Calculated properties

| formula | symmetry | system | experiment | method | result |
|---|---|---|---|---|---|
| Ni₂PSb₂Cl | P2₁ | - | - | r2SCAN | ΔH_f -0.25 eV per atom |
| C6H12O6Re2S2 | P-1 | - | - | LDA | m_h* (harmonic average over directions) 2.808 mₑ |
| C₆H₁₇SbN₂O₅ | P1̄ | - | - | ωB97X | calculated E_g 9.10 eV |
| InBi2 | P6/mmm | - | - | r2SCAN | volume per atom 31.3 Å^3/atom |
| ordered MoS₁.₇₅Te₀.₂₅ | P3m1 | - | - | rVV10 | bulk modulus K 55 GPa |
| WTi₂S₂Te₄ | P3m1 | - | - | r2SCAN | density of states within about 0.2 eV of the Fermi energy 0.441 states/eV per atom |
| ordered MgS₀.₂₅Se₀.₇₅ | Pmm2 | - | - | PBEsol | volume per atom 25.2 Å^3/atom |
| Cr₃C₂ | Cmcm | +2.4% strain along the [010] axis, no transverse cell relaxation | unstrained Cr3C2 (Pnma): band gap = 0 eV (metallic, no gap) | HSE12 | calculated E_g 0.00 eV |
| Tl₂CdGeS₄ | I4̄2m | - | - | r2SCAN | θ_D from elastic constants 164.6 K |
| CaPbTl₂Se₂Cl₂ | R3m | - | - | r²SCAN+rVV10 | ΔH_f -1.32 eV per atom |
| Mg₂SnO₄ | P3̄m1 | - | - | SevenNet-l3i5+D3(BJ) (machine-learned potential) | volume per atom 12.1 Å^3/atom |
| LiCa2AgCl6 | R3 | - | - | HSE06 | onset of the high-absorption region (α ≥ 10/μm) 6.825 eV; reflectance (589 nm) 6.930 %; refractive index at 589 nm 1.715; imaginary part of the refractive index at 589 nm 0.000; refractive index at 193 nm 2.117; imaginary part of the refractive index at 193 nm 0.103 |